* ordered Ga0.125Al0.875 [Cmmm, orthorhombic], neutral aluminum monovacancy (next to 11 Al and 1 Ga), 32 atoms per supercell: DFT-LDA DOS near E_F (about ±0.4 eV) 0.409 states/eV per atom
* thortveitite-type Mn2V2O7, neutral oxygen monovacancy (4-fold site), 33 atoms per supercell: GGA-PBE maximum atomic displacement in the host lattice 0.566 Å